## K2Na4RaBa2O6 (space group P-3m1)
r2SCAN+rVV10 results
ΔEf: -1.87 eV per atom